Formula  Symmetry  Case  Method  Remark  Result
lithium tetraselenophosphate  I-42m, #121  -  vdW-DF3-opt1  -  directional harmonic mean hole mass ⟨1/m_h*⟩⁻¹ 0.937 m_0; polycrystalline shear modulus in the Voigt-Reuss-Hill approximation 9.24 GPa; Hill-averaged Young's modulus 25.14 GPa; C11 41.70 GPa; C12 23.48 GPa
double perovskite TaLa2NaO6  -  (100) in-plane biaxial strain of +1.6%  r²SCAN  doubtful  directional harmonic mean hole mass ⟨1/m_h*⟩⁻¹ 3.154 m_0
ordered GaCl0.5Br2.5  Pm, #6  -  r²SCAN+D3(BJ)  doubtful  directional harmonic mean hole mass ⟨1/m_h*⟩⁻¹ 1.626 m_0
C2HgN2  I-42d, #122  at 4 gigapascals  mBJ  -  directional harmonic mean hole mass ⟨1/m_h*⟩⁻¹ 2.342 m_0
tetragonal perovskite strontium hafnate  -  under uniaxial strain of -0.75% in the [110] direction  SCAN+rVV10  doubtful  directional harmonic mean hole mass ⟨1/m_h*⟩⁻¹ 2.234 m_0
K2NaSbO4  I-4  -  r²SCAN  doubtful  directional harmonic mean hole mass ⟨1/m_h*⟩⁻¹ 7.734 m_0
Al3GaBP5  R3m, #160  -  r²SCAN  -  directional harmonic mean hole mass ⟨1/m_h*⟩⁻¹ 0.314 m_0
MgNaSb  P4/nmm, #129  under uniaxial strain of +2% in the [110] direction  GGA-PBEsol  -  directional harmonic mean hole mass ⟨1/m_h*⟩⁻¹ 0.390 m_0; ΔE vs. the undeformed cell 0.938 meV/atom; uniaxial tensile stress (negative in compression) 0.632 GPa
Fe2P2O7  P21/c  -  r²SCAN  doubtful  directional harmonic mean hole mass ⟨1/m_h*⟩⁻¹ 8.650 m_0
Pb2SrBr6  R-3m, #166  -  r²SCAN  -  directional harmonic mean hole mass ⟨1/m_h*⟩⁻¹ 1.870 m_0
SnCdK2I6  R3, #146  (0001) in-plane biaxial strain of -2%  GLLB-SC  -  directional harmonic mean hole mass ⟨1/m_h*⟩⁻¹ 0.767 m_0
PbTiGe2O7  C2  on the lattice of CaTiGe2O7  GGA-PBEsol  -  directional harmonic mean hole mass ⟨1/m_h*⟩⁻¹ 1.600 m_0